| crystal | symmetry | case | theory | remark | result |
|---|---|---|---|---|---|
| TiCr2 | - | (10-10) film, about 8 Å thick | DFT (r2SCAN) | - | work function φ 4.05 eV |
| trigonal Mg2Y3In | P-3m1 | (11-20) slab, 10.6 Å film | DFT (r2SCAN) | - | average nearest-neighbor distance 3.228 Å; film thickness (nucleus to nucleus) 8.215 Å; shortest nearest-neighbor distance 3.201 Å |
| monoclinic Mn3FeCo10 | Pm | - | hybrid DFT (HSE06) | doubtful: it includes the strain energy of another functional's geometry | formation energy referenced to the R-3m phases of Mn2Co5 and Fe2Co5 -6.361 meV/atom |
| MnPt2Se6 | - | freestanding sheet | DFT (r2SCAN) | - | ionization potential (IP) 5.70 eV |
| HfTi2Sb | Cmcm | (010) surface, 10.0 Å film | DFT (r2SCAN) | - | γ_surf 1.68 J/m^2 |
| tetragonal RhNiP | P4/nmm | (100) slab, 6.9 Å film | DFT-LDA | doubtful: it includes the strain energy of another functional's geometry | γ_surf 2.15 J/m^2 |
| tetragonal ordered BeSe0.25Te0.75 | P-4m2 | S incorporated on the Te sublattice (site 1 of 2), 1 in 24 | MACE-MPA-0 (machine-learned potential) | - | energy of substitution -0.86 eV |
| tetragonal TiZnIn2 | P4/mmm | - | HSEsol | - | DOS within ~0.4 eV of EF 0.270 states/eV per atom |
| hexagonal SrPt3Si2 | P6/mmm | - | AM05 | - | elastic stiffness constant C33 307.5 GPa; elastic stiffness constant C44 63.50 GPa; νH 0.341 |
| Ti2GaGe3 | - | (010) film, about 11 Å thick (on the ordered crystal's own axes), with Hf for the outermost Ti | SCAN+rVV10 | - | work function φ 4.65 eV |
| tetragonal Lu2Au2In | P4/mbm | (100) slab, 3.9 Å film | hybrid DFT (HSE06) | doubtful | DOS within ~0.2 eV of EF 0.586 states/eV per atom |
| monoclinic ordered InP0.6Sb0.4 | C2 | neutral In-site vacancy (site 3 of 3), 40-atom cell | mBEEF | - | calculated largest energy gap near the Fermi level 0.454 eV; calculated E_gap (HOMO-LUMO) 0.000 eV |
| Nb2Cu | - | (101)-oriented slab, about 8 Å thick, with Ni for the outermost Cu | hybrid DFT (HSE06) | - | calculated bandgap energy 0.00 eV |
| tetragonal Mg4YAu5 | P4/mmm | Ga incorporated on the Au sublattice (site 1 of 3), 1 in 20 | AM05 | doubtful: it includes the strain energy of another functional's geometry | energy of substitution 0.77 eV |
| tetragonal SrAuZn2Sn | I4mm | Ge incorporated on the Sn sublattice, 20% Ge | DFT (r2SCAN) | - | cell parameter a 4.452 Å; lattice constant c 11.21 Å; average distance from the dopant site to its 5 nearest neighbors 2.563 Å; atomic volume change ΔΩ/Ω0 -1.914 % |
| La3PdGa3Ge2 | P-62m | (10-10) surface, 12.5 Å film | hybrid DFT (HSE06) | - | calculated bandgap energy 0.00 eV |